Calculated properties

crystal & symmetry & case & theory & remark & result \\
\hline
Mg1 O1 & - & point defect Au$_\text{Mg}$, charge +2, spin 1/2, about D4h symmetry & PBEsol on HSE06 geometries & - & net unpaired spin on all gold atoms combined 0.36 electrons; net unpaired spin on all magnesium atoms combined 0.02 electrons; net unpaired spin on all oxygen atoms combined 0.62 electrons \\
insertion HfF$_4$(g) + GeH$_2$(g) → Hf(GeH$_2$F)F$_3$(g) & - & - & ωB97X-D3(BJ) & the bond is only partly broken in the product & hafnium–fluorine distance across the broken bond in the product 2.14 angstrom; MBO of the broken Hf–F bond in the product 0.45; r_Hf–Ge (new bond, product geometry) 2.71 angstrom; MBO(Hf–Ge) for the new bond in the product 0.63; r_Ge–F (new bond, product geometry) 1.99 angstrom; MBO(Ge–F) for the new bond in the product 0.45 \\
monoclinic ZrO$_2$ & No. 14 & nearest-neighbor Y$_\text{Zr}$–Mg$_\text{Zr}$ pair, charge 0, spin 1/2, about C1 symmetry, nucleus: Zr with 7 O at 2.06 to 2.32 Å, 2.32 Å from the atom with the most spin & DD-PBE0 on HSE06 geometries & - & atomic spin population (Voronoi partitioning) -0.004 electrons \\
corundum (Al$_2$O$_3$) & - & point defect Zr$_\text{Al}$, uncharged, spin moment 1 μ$_B$ per defect, 1e20 defects per cm³ & PBEsol (partly with r²SCAN force constants) + T-matrix and Boltzmann transport & the same calculation in r2SCAN missed its lab check; leaves out scattering by the defect's spin or reorientation; sensitive to a small gap between the defect's levels & lattice thermal conductivity perpendicular to the c axis at 300 K 25.5 W m⁻¹ K⁻¹; lattice thermal conductivity along the c axis at 300 K 25.1 W m⁻¹ K⁻¹ \\
alpha-cristobalite SiO$_2$ (101) surface carrying 4.9 × 10¹⁴ single silanols/cm² & - & band of the O-H stretch of weakly hydrogen-bonded OH bonded to Si (the higher in wavenumber of 2 such; 2 modes per cell) at the reacting site before the step O-H* + HfCp(NMe2)3 → O-Hf(NMe2)3* + CpH, supercell cross-section 1.6 nm² & rev-vdW-DF2 & such values missed their lab check in r2SCAN+rVV10 & intensity-weighted average harmonic wavenumber 3622 1/cm \\
the aqueous cleavage of the In-N bond of InCl2(H2O)-NHIn(OH)2(H2O) (a cluster model of InN) by OH⁻ & - & 3 further explicit waters, etchant at 1 mol/L, hydrolysis & ωB97M-V/C-PCM//B3LYP-D4 & this method missed its lab check; the change with temperature is unreliable; the metal has fewer neighbors than in many solids, so may react far more easily than its film; the metal may hold too few waters; ωB97M-V's barriers on metals are below measured ones; forms with a further bridge, which can be much lower, were left out & common logarithm of the transition-state theory (TST) rate per bond per second in 1 molar etchant at 80 °C 4.0 \\
one additional S atom incorporated in an amorphous Ta$_{36}$Si$_{14}$N$_{50}$ matrix & - & averaged over structural models, ZPE neglected & PBEsol on rescaled r²SCAN geometries & not checked against measurements; a most stable site has a host atom moved to another place, and a lower one may have been missed; a cell of the glass isn't fully settled; a learned potential made the glass & solution energy per atom at the energetically most favourable site, relative to spin-triplet S$_2$(g) -2.02 eV \\
a-In–Ga–Zn–O with cation ratio In:Ga:Zn = 2:1:3 & - & In atom (bonded to 5 O; 2.58 Å from the defect) at an O vacancy (charge +2; the missing O was bonded to 2 In and 2 Zn; nearest metals Zn at 1.8 Å, In at 2.6 Å, Zn at 2.6 Å, In at 2.7 Å and In at 3.4 Å) & DFT-r2SCAN & such values missed their lab check, which had only other elements; a learned potential made the glass; includes a lasting rearrangement of the glass & ¹¹⁵In C_Q 281 MHz; η (EFG) 0.14 \\
gas-phase conversion of RuCl4 to RuBrCl3 via protonolysis by HBr with release of HCl & - & - & PW6B95-D3(BJ)//ωB97X-D3(BJ) & the same calculation in ωB97M-V missed its lab check on transition metals' reaction enthalpies; a ground state's spin is unsure & ΔH$_{rxn}$ at 298 K -20.8 kJ/mol \\
single Rh interstitial in amorphous sp² BN & - & net charge +2, Fermi energy at midgap, cell average over ground-state sites & DFT-r2SCAN & not checked against measurements; the glass is a bond-switching model; the glass settled further in some cells & solution energy referenced to bulk Rh 3.39 eV; solution energy referenced to the isolated Rh atom -2.02 eV \\
chd adsorbed on Ru(0001) precovered with 1.3 dmbd per nm² & - & 1.59 nm² cell, chd: 1,3-cyclohexadiene, dmbd: 2,3-dimethylbutadiene & rev-vdW-DF2 & - & d(C_ads–Ru_surf), shortest 2.16 angstrom; d(H_ads–Ru_surf), shortest 1.92 angstrom; max. C-C bond length (adsorbate) 1.53 angstrom; C–H bond length in the adsorbate 1.15 angstrom \\
rearranged form of hydroxylated tetragonal SrTiO3(001), SrO-ended, with OH that bridge two Sr and lattice OH, after replacing 5.0 OH per nm² by Cl & - & reaction OH(surface) + 1/2 Cl2(g) → Cl(surface) + 1/2 O2(g) + 1/2 H2(g), 1.21 nm² cell & rev-vdW-DF2//r²SCAN+rVV10 & not checked against measurements; a rebuilt layer, which a real surface needn't reach & cumulative average reaction energy up to this coverage, starting from zero 0.83 eV \\
clean Ti(0001) & - & ordered monolayer of the amine C4H11N (R-NH2 → RNH2*, R = butyl), coverage 5.39 molecules nm⁻², 2 per surface cell & r²SCAN+rVV10 on rev-vdW-DF2 geometries & not checked against measurements; r2SCAN+rVV10's magnetism here may be an artefact & WF of the uncoated surface 4.63 eV \\
CHOH* → CH* + OH* on Hf/N-terminated HfN(100) & - & - & RPBE//rev-vdW-DF2 & - & activation barrier relative to the adsorbed reactant 0.48 eV \\
wurtzite ZnO doped with 8.33% Be on the cation sites & - & (0001) thin film, +1% epitaxial strain, one Zn$_{44}$Be$_4$O$_{48}$ SQS supercell, lowest unconstrained path found for ferroelectric switching of 48 f.u. & HSE06 on r²SCAN+rVV10 geometries & - & calculated band gap (at the transition state) 2.8 eV \\
dangling-bond C adatom (over second-layer C, Si3 backbonds) near SiO$_2$/4H-SiC on the polar faces & - & 0.5 Å into the amorphous SiO2 from interface 1, the Si face, (0001), of 4H-SiC against SiO2, total charge +1, reaction: among the atoms of C-H + H in a bond of the channel, a step that breaks C-H, Si-C and Si-H and forms C-Si and C-H & DFT-r2SCAN & one path at one site in one model; the same calculation in HSE06 missed its lab check & ΔE = E$_{final}$ − E$_{initial}$ -2.56 eV \\